DFT results

| Formula | Symmetry | Case | Method | Remark | Formation energy [eV] |
|---|---|---|---|---|---|
| CdInGaO4 | Imma | neutral V_Cd defect, 28-atom simulation cell, with respect to the elemental phases | PBEsol | doubtful: it includes the strain energy of another functional's geometry | 5.7 |
| CuPt-ordered Ga2PAs | - | neutral Ga_i defect, 28-atom simulation cell, with respect to the elemental phases | PBE | doubtful | 3.0 |
| MgZn3O4 | P3m1 | neutral O vacancy (site 4 of 4), 32-atom cell, from the pure elements | LDA | - | 4.4 |
| LuInScAlO6 | R3 | neutral In_Al defect, 40-atom simulation cell, with respect to the elemental phases | r2SCAN | - | 4.0 |
| CrTiS4 | Cmmm | neutral Cr vacancy, 24-atom cell, from the pure elements | PBE | - | 4.0 |
| Ga2Al3Sb5 | Cm | neutral Ga-on-Al antisite (site 1 of 3), 30-atom cell, from the pure elements | PET-OMAD-S+D3(BJ) (machine-learned potential) | - | -0.1 |
| α-AgAlO2 | - | neutral V_O defect, 28-atom simulation cell, with respect to the elemental phases | r2SCAN | - | 5.1 |
| GaAlB2N4 | P3m1 | neutral B_Ga defect, 32-atom simulation cell, with respect to the elemental phases | LDA | doubtful | -1.9 |
| Li2SrHfGe2 | P-62m | neutral V_Sr defect, 36-atom simulation cell, with respect to the elemental phases | PBEsol | doubtful: it includes the strain energy of another functional's geometry | 2.6 |
| CdZnSeTe | Cm | neutral Cd-on-Te antisite (site 2 of 3), 24-atom cell, from the pure elements | rev-vdW-DF2 | doubtful: it includes the strain energy of another functional's geometry | 2.5 |
| beta-Si3N4 | P63/m | neutral Si vacancy, 42-atom cell, Si-rich | MACE-MPA-0 (machine-learned potential) | - | 11.4 |
| Hf2CO | R-3m | neutral O vacancy, 28-atom cell, from the pure elements | r2SCAN | - | 4.7 |
| Ba2YInTe5 | P2_1 | neutral Te_In defect, 36-atom simulation cell, with respect to the elemental phases | r2SCAN | - | 2.5 |
| Ga5AlP3As3 | P1 | neutral Al_P defect (site 3 of 3), 36-atom simulation cell, with respect to the elemental phases | MACE-MPA-0 (machine-learned potential) | - | 1.8 |
| Al3NPSb | Cm | neutral P vacancy, 36-atom cell, from the pure elements | r2SCAN | - | 3.4 |
| CaCdSi2O6 | C2/c | neutral Cd vacancy, 40-atom cell, from the pure elements | r2SCAN+rVV10 | doubtful: it includes the strain energy of another functional's geometry | 6.5 |
| WMoS2Se2 | P3m1 | neutral Se-on-Mo antisite, under -1.5% of biaxial strain in the (0001) plane, 24-atom cell, from the pure elements | rVV10 | - | 5.9 |
| WMo2C3 | P-6m2 | neutral N_i defect, 24-atom simulation cell, with respect to the elemental phases | SevenNet-0 (machine-learned potential) | - | 3.0 |
| Hf2CN | R-3m | neutral V_C defect, 32-atom simulation cell, with respect to the elemental phases | PET-OMAD-S (machine-learned potential) | - | 2.1 |
| BiInO3 | R32 | neutral V_In defect, 30-atom simulation cell, with respect to the elemental phases | AM05 | doubtful: it includes the strain energy of another functional's geometry | 4.6 |
| Y2GeI2 | R-3m | neutral I_i defect, 35-atom simulation cell, with respect to the elemental phases | LDA | doubtful: it includes the strain energy of another functional's geometry | 1.0 |
| Sn2SiGeO8 | Immm | neutral O vacancy (next to 1 Ge, 1 Si and 1 Sn), 24-atom cell, from the pure elements | MACE-MPA-0 (machine-learned potential) | - | 3.8 |
| HfSnO4 | Cmmm | neutral Sn_Hf defect, 24-atom simulation cell, with respect to the elemental phases | PBEsol | doubtful: it includes the strain energy of another functional's geometry | 5.7 |
| Sc2BiFeO6 | R3 | neutral Bi_Sc defect (site 1 of 2), 40-atom simulation cell, with respect to the elemental phases | SCAN | doubtful: it includes the strain energy of another functional's geometry | 7.4 |
| SrPd5 | P6/mmm | neutral O_i defect, 36-atom simulation cell, Pd-rich chemical potentials | MACE-MPA-0 (machine-learned potential) | - | -0.4 |
| Sn2GeSi | P-4m2 | neutral Si_Ge defect, 32-atom simulation cell, with respect to the elemental phases | LAK | doubtful: it includes the strain energy of another functional's geometry | 0.2 |
| Heusler VFe2Sn | - | neutral Sn_Fe defect, 32-atom simulation cell, with respect to the elemental phases | r2SCAN | not the ground state; doubtful: it includes the strain energy of another functional's geometry | 3.4 |
| Ga3As2Sb | P3m1 | neutral Sb-on-As antisite (site 2 of 4), 36-atom cell, from the pure elements | rSCAN | doubtful: it includes the strain energy of another functional's geometry | 0.3 |
| Cu3Sn | P6_3/mmc | neutral V_Sn defect, 24-atom simulation cell, Sn-rich chemical potentials | r2SCAN | - | 1.5 |
| PtGa | P213 | neutral Ga vacancy, 32-atom cell, Ga-rich | PET-OMat-S (machine-learned potential) | - | 1.7 |
| CsCl-type FeAl | - | neutral Al_Fe defect, 32-atom simulation cell, Fe-rich chemical potentials | PBE | - | 1.3 |
| Ti4CN3 | P-3m1 | neutral V_N defect (site 2 of 2), 32-atom simulation cell, with respect to the elemental phases | PBEsol | - | 3.4 |